Na2BiSbO4 (C2) by r²SCAN (remark: doubtful: it includes the strain energy of another functional's geometry) -> mixing enthalpy with respect to C2/c NaBiO2 and C2/c NaSbO2 -2.349 meV per atom